First-principles data

0.65 µm of GeSi, doped to 1e15 cm⁻³ was studied in GGA-PBEsol, where its energy above the binaries equals 14.4 meV per atom. Within GGA-PBE, cubic Be3Fe (Pm-3m) is found to have a volume of 9 Å³/atom. Within r²SCAN, orthorhombic Sn2GaIrAc (Cmcm) is found to have a formation energy of -0.7 eV/atom. cubic InNi4Y (F-43m) was studied in r2SCAN+rVV10, where its volume equals 14 Å³/atom. hexagonal Cu3Ni2Y (P6/mmm) was studied in r²SCAN, where its density equals 7.91 g/cm³, its energy above competing phases equals -2 meV/atom, its cohesive energy equals 4.43 eV/atom and its states at Fermi level equals 0.35 per eV per atom. Within r2SCAN+U, SrNiTeO6 (P312) is found to have a density of 5.17 g/cm³ and an energy above competing phases of 2 meV/atom. Within r²SCAN, hexagonal MgRa3S3Br2 (P63/mcm) is found to have a net magnetic moment of 0.0 μB/atom. GaP with Mg impurities at 10^17.7 cm⁻³, grown at 1000 °C under conditions corresponding to 0.7 on a scale from anion-poor (0) to anion-rich (1) was studied in HSE (33% exact exchange) defect energies in mass action, where its log10 of the holes per cm³ equals 17.64 and its supersaturation equals -0.404 eV. Within r2SCAN+rVV10, cubic perovskite NiCaH3 is found to have a density of 3.98 g/cm³, an energy above competing phases of -51 meV/atom, a cohesive energy of 3.36 eV/atom and a states at Fermi level of 0.16 per eV per atom. Within HSE, cubic Ca3SbN (Pm-3m) is found to have a theoretical least direct gap of 1.09 eV. Within r²SCAN, orthorhombic Cu4CoLa (Cmmm) is found to have a largest atomic moment of 1.55 μB, a magnetisation of 0.00 T, a size of the spin polarisation at Fermi level of 0.0 % and a lead of parallel spins over the best other order of -64 meV per magnetic atom. SrLaGe (Pnma) was studied in r²SCAN, where its formation energy equals -0.6 eV/atom.